the reaction Hf(N(CH3)2)3(NH)* + H* → Hf(N(CH3)2)2(NH)* + HN(CH3)2* on Hf/N-terminated HfN(100) was studied in r²SCAN+rVV10//rev-vdW-DF2 (remark: this method puts whole depositions too far uphill), where its reaction energy with each species adsorbed separately equals 1.13 eV.
The reaction SiH2Cl2(g) → SiHCl2* + H* (dissociative adsorption; SiHCl2 goes to the Sb atom and H to the Si atom) at the two atoms of one dimer (bare Si and bare Sb) on clean Si(001)-2×1 (2.36 nm² cell) was studied in r²SCAN+rVV10 (remark: a bare dimer is flat rather than buckled in some state; the saddle covers only part of the step), where its ZPE correction to the activation barrier, relative to the adsorbed state equals -0.05 eV and its change in the transition-state energy on including ZPE, versus separated reactants equals -0.04 eV.
Interstitial H (charge -1; 0.4 Å into the amorphous SiO2 from the interface; nearest its centre are H at 0.0 Å, Si at 1.6 Å and Zr at 2.1 Å) in a stack of orthorhombic Hf0.5Zr0.5O2(100) on amorphous SiO2 was studied in PBEsol on HSE06 geometries (remark: atoms' shifts narrowly missed their lab check; one small model of the interface; the alloy is an ordered stand-in), where its defect-induced initial-state Si 2p core-level shift for one atom 1.6 Å from the defect center equals -0.43 eV.
Within r2SCAN, an O atom (bonded to 4 In; 2.80 Å from the defect) at an O vacancy (charge +2; the missing O was bonded to 3 In; nearest metals In at 2.0 Å, In at 2.1 Å, In at 2.2 Å, In at 3.4 Å and In at 3.6 Å) in amorphous In2O3 (remark: not checked against measurements; a learned potential made the glass; without the cell's charged background, about 0.2 eV higher per unit of positive charge; with the core hole its sign may differ) is found to have an initial-state chemical shift of the O 1s binding energy from its mean in the defect-free film of 0.33 eV and an O 1s BE shift (initial state only, same atom, defective minus pristine) of 0.09 eV.